{"formula": "GaFeMo", "sg": "#44", "case": "parallel spins", "xc": "mBEEF", "net magnetic moment μ [μB per atom]": 0.51}
{"formula": "Cr2VHfN2", "sg": "#38", "xc": "r2SCAN meta-GGA", "remark": "doubtful", "net magnetic moment μ [μB per atom]": 0.46}
{"formula": "FeMnSe2", "sg": "#115", "case": "-1.5% uniaxial strain parallel to [001]", "xc": "TM", "net magnetic moment μ [μB per atom]": 0.92}
{"formula": "MnBa3Sb2O6", "sg": "#164", "case": "under 6 GPa", "xc": "HLE17", "net magnetic moment μ [μB per atom]": 0.37}
{"formula": "Mn2ScP2", "sg": "#139", "xc": "optB88-vdW", "net magnetic moment μ [μB per atom]": 0.26}
{"formula": "Fe3Au5CoNi", "sg": "Pm", "xc": "TM", "net magnetic moment μ [μB per atom]": 1.15}
{"formula": "Cs2RuF6", "sg": "Fm-3m", "xc": "DFT-LDA", "net magnetic moment μ [μB per atom]": 0.22}
{"formula": "In3NiMn2", "sg": "#123", "case": "under biaxial strain of +3% in the (110) plane", "xc": "DFT-LDA", "net magnetic moment μ [μB per atom]": 0.94}
{"formula": "SnNi5", "sg": "#12", "case": "magnetic ordering: ferromagnetic", "xc": "DFT (PBEsol)", "net magnetic moment μ [μB per atom]": 0.02}
{"formula": "UFeAl", "sg": "P-62m", "xc": "TM", "remark": "doubtful", "net magnetic moment μ [μB per atom]": 0.32}
{"formula": "AlMn3B4", "sg": "#47", "xc": "OFR2", "net magnetic moment μ [μB per atom]": 0.29}
{"formula": "CuPtCe2Mg4", "sg": "#38", "case": "+3.38% shear deformation between [100] and [010]", "xc": "PBEsol+SOC", "net magnetic moment μ [μB per atom]": 0.18}
{"formula": "Nb3TiS4Se4", "sg": "#156", "xc": "optB88-vdW+SOC", "net magnetic moment μ [μB per atom]": 0.04}
{"formula": "CrTlF6", "sg": "#148", "xc": "HISS", "net magnetic moment μ [μB per atom]": 0.38}
{"formula": "hexagonal Mn3Ge", "sg": "#194", "case": "+1.5% [0001] uniaxial strain, lateral dimensions fixed", "xc": "DFT (PBEsol)", "net magnetic moment μ [μB per atom]": 1.14, "measured": "unstrained Mn3Ge (D0_22, I4/mmm): saturation moment per atom 0.23 μB (298 K, composition Mn3.4Ge)"}
{"formula": "Mn3FeZn2Al2", "sg": "Fmmm", "xc": "DFT (PBEsol)", "net magnetic moment μ [μB per atom]": 1.20}
{"formula": "Al4RuCo2", "sg": "#160", "xc": "HISS", "net magnetic moment μ [μB per atom]": 0.70}
{"formula": "Mn2TmGe2", "sg": "#139", "xc": "HSE06 hybrid DFT", "net magnetic moment μ [μB per atom]": 1.86}
{"formula": "CuCoTi4", "sg": "#123", "case": "under biaxial strain of +0.5% in the (110) plane", "xc": "DFT (PBEsol)", "net magnetic moment μ [μB per atom]": 0.05}
{"formula": "Ru3Mn", "sg": "#59", "case": "+2.4% (001) biaxial strain, out-of-plane dimension fixed", "xc": "DFT (PBEsol)", "net magnetic moment μ [μB per atom]": 0.13}
{"formula": "NiAlO3", "sg": "#161", "case": "at the lattice parameters of TiNiO3", "xc": "MGGAC", "net magnetic moment μ [μB per atom]": 0.20}
{"formula": "Mn2MoN", "sg": "R3m", "case": "+2% biaxial strain in the (11-20) plane", "xc": "HSE06 hybrid DFT", "net magnetic moment μ [μB per atom]": 1.30}
{"formula": "Co5Al4", "sg": "I4/mmm", "xc": "rSCAN", "net magnetic moment μ [μB per atom]": 0.80}
{"formula": "AlCo2Nd2", "sg": "#71", "case": "under 5 GPa", "xc": "r2SCAN meta-GGA", "net magnetic moment μ [μB per atom]": 1.26}